Computed values

monoclinic Nb1 S3 [#11] by optB86b-vdW => formation energy per atom -0.9 eV atom⁻¹
orthorhombic C1 Ru2 Si1 Th1 [#63] by DFT-r2SCAN => formation energy per atom -0.7 eV atom⁻¹
Ti5TaCN6 [P1] by a learned potential, which relaxed it where DFT didn't => volume from machine-learning force field relaxation without DFT refinement 10.17 Å³/atom, formation energy from geometry optimization with a machine learning interatomic potential alone -1.463 eV atom⁻¹, ML-potential energy above competing phases at the potential's own optimised structure 115 meV atom⁻¹
tetragonal Al1 Cu1 Ge1 Se4 [#82] by r²SCAN+rVV10 => formation energy per atom -0.5 eV atom⁻¹
trigonal F6 Hg3 O2 Si1 [#164] by HSE06+D3 => calculated direct band gap 3.80 eV, density 6.87 g/cm^3, energy above the convex hull of competing phases -82 meV atom⁻¹
tetragonal La1 Nb8 Ti1 [#129] by DFT-PBE => atomic volume 20 Å³/atom
+0.6%-strained Si with Ga concentration 4×10¹³ cm⁻³ by VASP (r²SCAN) => E<sub>bind</sub> 39.3 meV, rms radius r<sub>rms</sub> 2.68 nm
cubic perovskite LaCoO<sub>3</sub>, element: O, temperature: 1200, vacancies: 2 by PET-MAD, by classical dynamics (remark: an upper limit) => base-10 logarithm of the oxygen tracer diffusivity D* (or its upper bound) at 1200 K and 2% vacancies on the O sublattice, by MD using a universal MLIP -7.94 cm²/s, log₁₀ of the MD-simulated 1200 K O ionic conductivity σ (O vacancy fraction 2%, universal MLIP, may be an upper limit) -2.44 S/cm
Ta<sub>2</sub>AlC MAX phase [#194] by DFT-r2SCAN => density 11.67 g/cm^3, energy above the convex hull of competing phases 5 meV atom⁻¹, cohesive energy 7.37 eV atom⁻¹, electronic DOS g(E<sub>F</sub>) 0.31 per eV per atom [experimental value: density 11.46 g/cm³]
HP1-SiS<sub>2</sub> [#14] by DFT-r2SCAN => density 2.09 g/cm^3, energy above the convex hull of competing phases 5 meV atom⁻¹, cohesive energy 4.28 eV atom⁻¹ [experimental value: SiS2 (Ibam): density 2020 kg/m³ (298 K), cohesive energy 4.21 eV per atom (heats of formation)]
N-doped SiC (1×10¹⁵ cm⁻³) under +0.2% strain by VASP (r²SCAN) => E<sub>bind</sub> 45.6 meV, rms radius r<sub>rms</sub> 2.87 nm
(methylamino)trimethylsilane at 240 °C by B3LYP-D3(BJ) => energy of the transition state on the oxide 0.40 eV, ΔE<sub>r</sub> on the oxide surface -0.82 eV
NaIr2As2 [I4/mmm], (001) surface by DFT-r2SCAN => work function φ 2.0 eV
KSc2F7 [Cmmm] by DFT-r2SCAN => density 3.11 g/cm^3, cohesive energy 5.57 eV atom⁻¹
tetragonal Ni12 Sn3 Te2 [#119] by DFT-r2SCAN => total magnetic moment per atom 0.0 μB/atom
tetragonal Ge1 Ir1 La1 [#109] by r²SCAN+rVV10 => density 9.96 g/cm^3, cohesive energy 6.21 eV atom⁻¹, electronic DOS g(E<sub>F</sub>) 0.40 per eV per atom
rhombohedral Al2 Mg1 O4 [#166], (0001) facet by DFT-r2SCAN => surface energy 0.1 J m⁻² [experimental value: Al2 Mg1 O4 (spinel, Fd-3m): mean surface energy 1.8 J/m² (surface enthalpy, derived indirectly, oxide melt solution calorimetry)]
1.15 µm of GeSi, doped to 1e15 cm⁻³ by VASP (PBE) (remark: an upper limit) => log₁₀ tunnelling current density at breakdown -20 A/cm²
Ga3AlO6 [R3] by DFT-r2SCAN => formation energy per atom -2.4 eV atom⁻¹
TlBiO2(NO3)2 [Pba2] by DFT-HSE06 => calculated electronic band gap 2.5 eV
monoclinic Bi1 O2 Tl1 [#13], (010) facet by HSE06, with the vacuum from r²SCAN+rVV10 => ionisation energy calculated with HSE06 4.64 eV, electron affinity χ of the lowest-energy surface calculated with HSE06 3.02 eV
Cu with 0.072% Mg, 200 nm grains and Σ5(310) boundaries by PBE activation and segregation energies in a Korhonen-type stress, solute and void model => log10 lifetime (h) 5.82
AlGaN:Si (Al content 30%, Si concentration 10^18 cm⁻³, T<sub>growth</sub> = 1050 °C, Δμ(N) = −1 eV) by VASP (PBEsol, Makov-Payne) (remark: the most electrons that any dose of the donor gives) => doping limit in cm⁻³ (log10) 20.39
NpAl2Si2 [P-3m1] by DFT-r2SCAN => atomic volume 20 Å³/atom
Yb3GeO [Pnma] by r²SCAN+rVV10 => total magnetic moment per atom 0.0 μB/atom
trigonal Nb1 Pb1 S2 [#164] by DFT-r2SCAN => density 6.78 g/cm^3, energy above the convex hull of competing phases 91 meV atom⁻¹, cohesive energy 4.75 eV atom⁻¹, electronic DOS g(E<sub>F</sub>) 0.39 per eV per atom
monoclinic Br2 O1 Te1 [#11] by r²SCAN+rVV10 => atomic volume 26 Å³/atom
hexagonal Mg1 Pd2 Sn1 [#194] by DFT-r2SCAN => atomic volume 18 Å³/atom
tetragonal Ir2 Si2 Y1 [#129] by DFT-r2SCAN => formation energy per atom -1.1 eV atom⁻¹
crystal of InSe grown at anion share 0.85 and a temperature of 650 °C, with cadmium doping of 10^17.6 per cm³ by our DFT code (r²SCAN) (remark: in holes, at the solubility limit) => doping limit in cm⁻³ (log10) 17.76
InP: InP with 1 Mg, 1 P and 1 Zn added, and 2 In removed, in charge state −1, structure 3b5b6f by our DFT code (PBEsol) => E − E<sub>initial</sub> -0.36 eV
orthorhombic Ga1 Pd1 Y1 [#62], (101) facet by RPBE => RPBE-calculated hydrogen adsorption energy ΔE_H* -0.42 eV